| formula | space group | functional | remark | result |
|---|---|---|---|---|
| LiNaRb$_3$I$_5$ | Imm2 | DFT (PBEsol) | doubtful | m$_h$* (harmonic average over directions) 1.028 m₀ |
| TlAgGeCl$_6$ | P312 | TASK | doubtful | m$_h$* (harmonic average over directions) 2.709 m₀ |
| AlNa$_2$I$_3$ | Immm | DFT-LDA | - | m$_h$* (harmonic average over directions) 0.382 m₀ |
| InGa2Al2P5 | Cm | DFT (PBEsol) | - | m$_h$* (harmonic average over directions) 0.424 m₀; Hill shear modulus 44.91 GPa; Hill-averaged Young's modulus 113.8 GPa; Poisson's ratio (Voigt–Reuss–Hill average) 0.267; empirically predicted hardness H$_V$ 6.781 GPa |
| WMoBaK$_2$O$_8$ | R3m | r2SCAN meta-GGA | doubtful | m$_h$* (harmonic average over directions) 4.176 m₀ |
| ordered SbSe$_{0.5}$S$_{1.5}$ | Cm | r2SCAN+rVV10 | - | m$_h$* (harmonic average over directions) 0.443 m₀ |
| Ca$_3$SrGe$_2$O$_8$ | Pm | r2SCAN meta-GGA | - | m$_h$* (harmonic average over directions) 2.311 m₀ |
| CaBaSeS | P1 | HSE06 hybrid DFT | - | m$_h$* (harmonic average over directions) 0.521 m₀; BaCaS$_2$–BaCaSe$_2$ mixing energy (R$\bar{3}$m endmembers as reference) 7.313 meV atom⁻¹ |
| Li$_2$KSb | R3m | DFT-LDA | - | m$_h$* (harmonic average over directions) 0.398 m₀ |
| Ti$_2$LaNaO$_6$ | R3 | DFT (PBEsol) | - | m$_h$* (harmonic average over directions) 2.485 m₀; Hill shear modulus 37.13 GPa; Hill-averaged Young's modulus 103.1 GPa; elastic tensor component C$_{11}$ 287.0 GPa; elastic tensor component C$_{12}$ 134.9 GPa |
| Al$_4$PAs$_2$Sb | R3m | DFT (PBEsol) | - | m$_h$* (harmonic average over directions) 0.263 m₀; Hill shear modulus 37.12 GPa; Hill-averaged Young's modulus 94.42 GPa; elastic tensor component C$_{11}$ 124.8 GPa; elastic tensor component C$_{12}$ 43.35 GPa |
| CaMgTe$_2$ | P4/mmm | mTASK | - | m$_h$* (harmonic average over directions) 0.375 m₀ |
| NbGaSr$_2$O$_6$ | I4/m | r2SCAN meta-GGA | doubtful | m$_h$* (harmonic average over directions) 1.451 m₀ |
| RbCsIBr | Imm2 | rVV10 | - | m$_h$* (harmonic average over directions) 1.225 m₀ |
| ZrSn3SSe7 | P3m1 | SCAN | - | m$_h$* (harmonic average over directions) 0.315 m₀ |
| LiSrN | I4mm | DFT (PBEsol) | - | m$_h$* (harmonic average over directions) 0.720 m₀ |
| AlNaTe$_2$ | C2 | rSCAN | - | m$_h$* (harmonic average over directions) 1.185 m₀ |
| AgKH$_2$F$_4$ | I422 | DFT (PBEsol) | doubtful | m$_h$* (harmonic average over directions) 3.499 m₀ |
| LuSr$_2$AsO$_6$ | C2/m | AM05 | doubtful | m$_h$* (harmonic average over directions) 2.117 m₀ |
| AlLiS$_2$ | P6$_3$/mmc | WC | - | m$_h$* (harmonic average over directions) 0.788 m₀ |
| Zn$_3$STe$_2$ | P3m1 | MGGAC | - | m$_h$* (harmonic average over directions) 0.328 m₀ |
| Zn$_2$Cd$_4$Se$_5$Te | Cm | BLYP+D3(BJ) | - | m$_h$* (harmonic average over directions) 0.210 m₀ |
| MgGa2Se2Te2 | C2 | r2SCAN meta-GGA | - | m$_h$* (harmonic average over directions) 0.360 m₀ |
| AlZnCl$_4$ | P$\bar{1}$ | r2SCAN+D3(BJ) | doubtful | m$_h$* (harmonic average over directions) 4.435 m₀ |